First-principles data

* polar orthorhombic HfO$_2$ in Pca2$_1$, vanadium on the Hf site: the study of a defect in HSE06 (with r2SCAN's lattice and size correction) defect's donor level by HSE06, below the conduction-band bottom 4.46 eV, defect's acceptor level by HSE06, above the valence-band top 2.34 eV, defect's deepest level by HSE06, from the nearer band edge 2.34 eV
* tetragonal TaPd$_5$Au$_2$ in I4/mmm, $\mathrm{Be_{i}}$ center: r2SCAN binding energy of one added Be atom -0.45 eV, volume that one added Be atom takes up 11.8 Å³, change of the cell's net moment with one Be atom added 0.00 μB
* hexagonal SmNiP in P6$_3$/mmc: r2SCAN (remark: 4f levels left out) calculated band gap 0.00 eV
* tetragonal Co$_8$Al in I4/mmm: r2SCAN largest atomic moment 1.84 μB, magnetisation 1.61 T, size of the spin polarisation at Fermi level 50 %, lead of parallel spins over the best other order 187 meV per magnetic atom
* tetragonal GaSn$_2$Bi in I-42d: r2SCAN density 6.33 g/cm³, energy above competing phases 50 meV/atom, cohesive energy 2.87 eV/atom, states at Fermi level 0.09 per eV per atom
* orthorhombic Cs$_2$ZrAs$_2$ in Ibam: r2SCAN energy of formation -0.90 eV per atom
* monoclinic Ag$_2$PbHgTeSe$_3$ in Cm, $\mathrm{V_{Ag}}^{0}$ center, Ag-rich: r2SCAN+rVV10 defect formation energy 0.56 eV
* monoclinic Al$_4$SnO$_7$ in C2/c: G0W0@r2SCAN calculated band gap by G0W0 5.24 eV
* Ti2GaO in P63/mmc: PBEsol shear modulus 84 GPa, Young's modulus 217 GPa
* Zn2Te3O8 in C2/c: derived from HSE06, and from the study of self-trapping (r2SCAN, with the carrier's self-interaction removed), with any spin-orbit correction calculated band gap, with any spin-orbit shift, less the depth of the self-trapped electron's level 2.00 eV
* orthorhombic Nb$_2$N in Pnma: r2SCAN volume 13.5 Å³ per atom
* monoclinic SrCa$_3$Ni$_4$(SO$_4$)$_8$ in C2: PBEsol volume 12.1 Å³ per atom